DFT results

| compound | system | functional | remark | result |
|---|---|---|---|---|
| amorphous SiO2 with a surface OH concentration of 4.1 × 10¹⁴ cm⁻² | etch step (*O)2SiF2 + HF(g) + H2O(g) → (*O)SiF3 + *OH + H2O(g) (HF breaking the Si-O back bond, with H2O as the proton's relay; once the site has reacted with 1 HF), starting geometry around one Si atom: Si-F bonds of 1.57 and 1.57 Å, Si-O bonds of 1.61 and 1.61 Å, in a cell of 1.45 nm² | transition-state theory on ωB97M-V//r2SCAN+rVV10 with a CCSD(T) cluster correction | r2SCAN+rVV10 missed its lab check on barriers; one patch of a glass that a learned potential made; one site of one small amorphous model; the surface is metastable, as it has a lower form | log10 of the rate constant (s⁻¹) from the adsorbed state at 25 °C -4.2; log10 of the rate constant (s⁻¹) from the adsorbed state at 250 °C 2.4; log10 of the rate constant (s⁻¹) from the adsorbed state at 600 °C 6.0 |
| Si(110), with one H on each top Si atom | reaction Si-H* + HfCl4 → Si-HfCl3* + HCl (ligand exchange on a hydrogen-ended surface), 1.25 nm² cell | transition-state theory on HSE06-D3(BJ)//r2SCAN+rVV10 | not checked against measurements | log10 of the rate constant in s⁻¹ from the adsorbed state at 300 °C -4.2; log10 of the rate constant in s⁻¹ from the adsorbed state at 400 °C -1.6 |
| bare silicon (001) wafer surface, 2×1 reconstructed | reaction SiH3Cl(g) → SiH2Cl* + H* (dissociative adsorption) at neighbouring atoms of two dimers in one row (bare Ge and bare Ge), 2.36 nm² supercell | transition-state theory on HSE06-D3(BJ)//r2SCAN+rVV10 | r2SCAN+rVV10 missed its lab check on barriers; a state with two lone dangling bonds may have a lower, spin-polarized form | log10 of the rate constant in s⁻¹ from the adsorbed state at 800 °C 9.1; log10 of the rate constant in s⁻¹ from the adsorbed state at 1000 °C 9.5 |